Calculated properties

CsCl-type IrY by optB86b-vdW -> magnetic moment 0.00 μ_B/atom